First-principles data

Crystal	Case	Method	Remark	Result
freestanding Hf0.5Zr0.5O2 membrane with (101) faces and 8 cation layers, derived from the polar oIII polymorph (Pca2_1)	polar axis c, Hf and Zr in alternate planes, with 2 H2O taken up on each face per 37 Å² cell	one-shot HSE06 on r2SCAN+rVV10 orbitals and geometries	not checked against measurements; includes the effect of the field from its faces' net charge; it may have no barrier to the lower form; only metastable	slab energy in excess of the bulk crystal and free H2O at 0 K, divided by the total area of both surfaces 0.451 J/m2; energy with respect to the bulk monoclinic (P21/c) phase and isolated H2O at 0 K 195.6 meV per cation
a free-standing (100) film of 2 cation layers cut from polar orthorhombic (Pca21) ZrO2	polar axis c, in-plane lattice relaxed, with areas as cut, bare	r2SCAN+rVV10	not checked against measurements; the film left that phase as it relaxed, and what it became depends on the search	surface excess energy per unit area relative to the parent crystal, averaged over both sides 1.019 J/m2; ΔE vs. bulk monoclinic (P21/c) 853.4 meV per cation; absolute electrostatic potential energy difference between the vacuum regions on either side of the slab 0.00 eV
freestanding HfO2 membrane with (001) faces and 6 cation layers, derived from the polar oIII polymorph (Pca2_1)	polar axis c, 1×2 cell, with 3 × (F⁻ added on the positive face and O replaced by F on the negative face) per 52 Å² cell	r2SCAN on r2SCAN+rVV10 geometries	not checked against measurements; includes the effect of the field from its faces' net charge; it may have no barrier to the lower form; only metastable	slab excess energy over the bulk crystal and isolated HF and H2O at 0 K, divided by the combined area of both faces 0.538 J/m2; energy with respect to the bulk monoclinic (P21/c) phase and isolated HF and H2O molecules at 0 K 208.2 meV per cation